Calculated properties

At the r2SCAN+rVV10 level, the reaction Sn* + 4 F* + Hhfac(g) → Sn vacancy + SnF3(hfac)(g) + HF(g) at a top Sn atom (originally bonded to 5 O and 1 F) on fluorinated rutile SnO₂(110) (9.3 F/nm²) (1.29 nm² supercell) (remark: this method missed its lab check on which materials etch; sensitive to the slab's thickness) shows a net reaction energy per atom removed of 5.73 eV.

At the rev-vdW-DF2//r2SCAN+rVV10 level, the reaction Al* + 3 F* + 3 Zn(C2H5)2(g) → Al vacancy + Al(C2H5)3(g) + 3 ZnF(C2H5)(g) at a top Al atom (originally bonded to 2 O and 2 F) on amorphous Al2O3 with 7.2 F per nm² (1.11 nm² cell) (remark: r2SCAN+rVV10 missed its lab check on which materials etch; one patch of a glass that a learned potential made; the surface is metastable, as it has a lower form) shows a net reaction energy per atom removed of 4.95 eV.

At the RPBE//r2SCAN+rVV10 level, the reaction Zr* + 4 F* + HCOOH(g) → Zr vacancy + ZrF3(HCOO)(g) + HF(g) at a top Zr atom (originally bonded to already come out onto the surface, 6.4 Å from its site, and has 6 F) on fluorinated (1̄11) surface of monoclinic ZrO₂ with 18.0 F atoms per nm² (rebuilt surface, 1.33 nm² simulation cell) (remark: r2SCAN+rVV10 missed its lab check on which materials etch; the surface has many rebuilt forms, and lower ones may exist; the surface is metastable, as it has a lower form) shows a net reaction energy per atom removed of 1.34 eV.

According to ωB97M-V//r2SCAN+rVV10, the reaction Li* + F* + Hhfac(g) → Li vacancy + Li(hfac)(g) + HF(g) at a top Li atom (originally bonded to 5 F) on LiF (100) (1.18 nm² supercell) (remark: r2SCAN+rVV10 missed its lab check on which materials etch) has a net reaction energy per atom removed of 2.96 eV.

According to r2SCAN+rVV10, the etch reaction ZnO(s) + 2 Htfac(g) → Zn(tfac)2(g) + H2O(g) (tfac = trifluoroacetylacetonate) of ZnO (bulk) (space group P63mc) has a net reaction energy per atom removed of 0.28 eV.

At the HSE06-D3(BJ)//r2SCAN+rVV10 level, the reaction Ga* + 3 F* + 2 HI(g) → Ga vacancy + GaFI2(g) + 2 HF(g) at a top Ga atom (originally bonded to 5 F) on fivefold site of GaF₃(011̄2) (2.01 nm² supercell) (remark: r2SCAN+rVV10 missed its lab check on which materials etch) shows a net reaction energy per atom removed of 2.84 eV.

According to HSE06-D3(BJ)//r2SCAN+rVV10, the reaction Hf* + 4 Cl* + H2(g) → Hf vacancy + HfHCl3(g) + HCl(g) at a top Hf atom (originally bonded to 4 O and 3 Cl) on Cl-terminated m-HfO₂(1̄11) (9.2 Cl nm⁻²) (1.31 nm² supercell) (remark: r2SCAN+rVV10 missed its lab check on which materials etch; includes the strain of a crowded layer; may include a rearrangement of the surface) has a net reaction energy per atom removed of 3.79 eV.

At the r2SCAN+rVV10 level, the reaction Zn* + 2 F* + 2 Ga(NMe2)3(g) → Zn vacancy + Zn(NMe2)2(g) + 2 GaF(NMe2)2(g) at a top Zn atom (originally bonded to 5 F) on ZnF₂ (110) (1.65 nm² supercell) (remark: this method missed its lab check on which materials etch) shows a net reaction energy per atom removed of 3.80 eV.

According to RPBE//r2SCAN+rVV10, the reaction Hf* + 4 F* + HCOOH(g) → HfF3(HCOO)(g) + HF(g) at the added Hf atom (originally bonded to 6 F) on HfF4(100) with one added HfF4 unit (1.52 nm² cell) (remark: r2SCAN+rVV10 missed its lab check on which materials etch) has a net reaction energy per atom removed of 0.28 eV.

According to ωB97M-V//r2SCAN+rVV10, the reaction Zr* + 4 F* + 2 Si(CH3)3(OCH3)(g) → Zr vacancy + ZrF2(OCH3)2(g) + 2 SiF(CH3)3(g) at a top Zr atom (originally bonded to 6 F) on ZrF₄(100) in the β phase (1.54 nm² supercell) (remark: r2SCAN+rVV10 missed its lab check on which materials etch) has a net reaction energy per atom removed of 3.24 eV.

According to r2SCAN+rVV10, the etch reaction Cu(s) + HCOOH(g) → Cu(HCOO)(g) + 0.5 H2(g) of bulk Cu (space group Fm-3m) has a net reaction energy per atom removed of 3.16 eV.

At the rev-vdW-DF2//r2SCAN+rVV10 level, the reaction Ir* + 3 HCOOH(g) → Ir(HCOO)3(g) + 1.5 H2(g) at the added Ir atom (originally bonded to 3 Ir) on Ir(111) (one adatom) (1.59 nm² supercell) (remark: not checked against measurements; its electronic state is in doubt) shows a net reaction energy per atom removed of 1.06 eV.

According to r2SCAN+rVV10, the etch reaction LaF3(s) + 3 CH3COOH(g) → La(CH3COO)3(g) + 3 HF(g) of LaF₃ (bulk) (space group P-3c1) has a net reaction energy per atom removed of 4.29 eV.

At the HSE06-D3(BJ)//r2SCAN+rVV10 level, the reaction Al* + 3 F* + TMEDA(g) → AlF3(TMEDA)(g) (TMEDA = tetramethylethylenediamine) at the added Al atom (originally bonded to 5 F) on α-AlF₃(011̄2) with a single AlF₃ ad-unit (1.92 nm² supercell) (remark: not checked against measurements) shows a net reaction energy per atom removed of 1.08 eV.

At the RPBE//r2SCAN+rVV10 level, the etch reaction 1/2 Cu2O(s) + Hacnac(g) → Cu(acnac)(g) + 0.5 H2O(g) (acnac = 4-iminopent-2-en-2-olate) of Cu₂O (bulk) (space group Pn-3m) (remark: only r2SCAN+rVV10 has a lab check's verdict) shows a net reaction energy per atom removed of 1.14 eV.

According to r2SCAN+rVV10, the reaction Zr* + 4 F* + CH3OH(g) → Zr vacancy + ZrF3(OCH3)(g) + HF(g) at a top Zr atom (originally bonded to 6 F) on ZrF₄(1̄11) in the β phase (1.80 nm² supercell) (remark: this method missed its lab check on which materials etch) has a net reaction energy per atom removed of 3.12 eV.

At the HSE06-D3(BJ)//r2SCAN+rVV10 level, the reaction In* + 3 F* + SiBr4(g) → In vacancy + InF2Br(g) + SiFBr3(g) at a top In atom (originally bonded to 3 O and 3 F) on fluorinated In₂O₃(111) surface of the bixbyite phase at a F coverage of 3.4 nm⁻² (1.78 nm² supercell) (remark: r2SCAN+rVV10 missed its lab check on which materials etch) shows a net reaction energy per atom removed of 4.79 eV.

According to r2SCAN+rVV10, the reaction Ti* + 4 F* + 4 HCl(g) → Ti vacancy + TiCl4(g) + 4 HF(g) at a top Ti atom (originally bonded to 4 O and 2 F) on anatase TiO₂(101) covered with 10.3 F per nm² (1.16 nm² supercell) (remark: this method missed its lab check on which materials etch) has a net reaction energy per atom removed of 4.48 eV.

According to HSE06-D3(BJ)//r2SCAN+rVV10, the reaction Y* + 3 F* + HI(g) → Y vacancy + YF2I(g) + HF(g) at a top Y atom (originally bonded to 8 F) on YF3(010) (1.66 nm² cell) (remark: r2SCAN+rVV10 missed its lab check on which materials etch) has a net reaction energy per atom removed of 5.89 eV.

According to ωB97M-V//r2SCAN+rVV10, the etch reaction CoCl2(s) + HI(g) → CoClI(g) + HCl(g) of CoCl₂ (bulk) (space group R-3m) (remark: only r2SCAN+rVV10 has a lab check's verdict) has a net reaction energy per atom removed of 2.22 eV.

According to rev-vdW-DF2//r2SCAN+rVV10, the reaction Pd* + 2 Cl* + CO(g) → Pd vacancy + PdCl2(CO)(g) at a top Pd atom (originally bonded to 4 Cl) on alpha-PdCl₂(110) (1.55 nm² supercell) (remark: not checked against measurements) has a net reaction energy per atom removed of 2.81 eV.

According to RPBE//r2SCAN+rVV10, the reaction Cu* + 2 Cl* + 2 Hdmae(g) → Cu vacancy + Cu(dmae)2(g) + 2 HCl(g) (dmae = 2-dimethylaminoethoxide) at a top Cu atom (originally bonded to 4 Cl) on CuCl2(001) (1.67 nm² cell) (remark: r2SCAN+rVV10 missed its lab check on which materials etch; a lower magnetic state may exist; its electronic state is in doubt) has a net reaction energy per atom removed of 2.10 eV.

According to rev-vdW-DF2//r2SCAN+rVV10, the reaction Rh* + 2 HCl(g) + PMe3(g) → RhCl2(PMe3)(g) + H2(g) at the added Rh atom (originally bonded to 3 Rh) on Rh(111) (one adatom) (1.55 nm² supercell) (remark: not checked against measurements; its electronic state is in doubt; r2SCAN+rVV10's magnetism here may be an artefact) has a net reaction energy per atom removed of -1.38 eV.

At the rev-vdW-DF2//r2SCAN+rVV10 level, the reaction Zr* + 4 F* + 4 CH3OH(g) → Zr vacancy + Zr(OCH3)4(g) + 4 HF(g) at a top Zr atom (originally bonded to already come out onto the surface, 6.4 Å from its site, and has 6 F) on fluorinated monoclinic ZrO2(-111), with 18.0 F per nm² (in a rebuilt form of the surface, 1.33 nm² cell) (remark: r2SCAN+rVV10 missed its lab check on which materials etch; the surface has many rebuilt forms, and lower ones may exist; the surface is metastable, as it has a lower form) shows a net reaction energy per atom removed of 3.82 eV.

At the rev-vdW-DF2//r2SCAN+rVV10 level, the etch reaction ScF3(s) + 2 HBr(g) → ScFBr2(g) + 2 HF(g) of ScF₃ (bulk) (space group Pm-3m) (remark: only r2SCAN+rVV10 has a lab check's verdict) shows a net reaction energy per atom removed of 3.56 eV.

According to rev-vdW-DF2//r2SCAN+rVV10, the etch reaction MgCl2(s) + Hacac(g) → MgCl(acac)(g) + HCl(g) of MgCl₂ (bulk) (space group R-3m) (remark: only r2SCAN+rVV10 has a lab check's verdict) has a net reaction energy per atom removed of 1.79 eV.

At the rev-vdW-DF2//r2SCAN+rVV10 level, the etch reaction Mo(s) + Hacac(g) → Mo(acac)(g) + 0.5 H2(g) of bulk Mo (space group Im-3m) (remark: only r2SCAN+rVV10 has a lab check's verdict; another spin state is close in energy) shows a net reaction energy per atom removed of 5.03 eV.

At the ωB97M-V//r2SCAN+rVV10 level, the reaction Mn* + 2 Cl* + PMe3(g) → Mn vacancy + MnCl2(PMe3)(g) at a top Mn atom (originally bonded to 5 Cl) on MnCl₂ (101̄4) (1.58 nm² supercell) (remark: not checked against measurements) shows a net reaction energy per atom removed of 1.96 eV.

According to HSE06-D3(BJ)//r2SCAN+rVV10, the reaction Mg* + 2 F* + SiH4(g) → Mg vacancy + MgHF(g) + SiH3F(g) at a top Mg atom (originally bonded to 5 F) on MgF₂ (110) (1.58 nm² supercell) (remark: r2SCAN+rVV10 missed its lab check on which materials etch) has a net reaction energy per atom removed of 6.46 eV.

According to HSE06-D3(BJ)//r2SCAN+rVV10, the reaction Ag* + Cl* + CF3COOH(g) → Ag vacancy + Ag(CF3COO)(g) + HCl(g) at a top Ag atom (originally bonded to 4 Cl) on AgCl (100) (1.81 nm² supercell) (remark: r2SCAN+rVV10 missed its lab check on which materials etch; the whole slab distorted, so it may not be the real surface) has a net reaction energy per atom removed of 3.42 eV.

At the ωB97M-V//r2SCAN+rVV10 level, the reaction Sr* + 2 F* + 2 SiH4(g) → Sr vacancy + SrH2(g) + 2 SiH3F(g) at a top Sr atom (originally bonded to 7 F) on SrF₂ (111) (1.29 nm² supercell) (remark: r2SCAN+rVV10 missed its lab check on which materials etch) shows a net reaction energy per atom removed of 9.05 eV.

According to HSE06-D3(BJ)//r2SCAN+rVV10, the reaction Al* + 3 F* + Hhfac(g) → Al vacancy + AlF2(hfac)(g) + HF(g) at a top Al atom (originally bonded to 4 F and 2 O) on amorphous AlOF (in a rebuilt form of the surface, 1.39 nm² cell) (remark: r2SCAN+rVV10 missed its lab check on which materials etch; one site of one small amorphous model) has a net reaction energy per atom removed of 4.34 eV.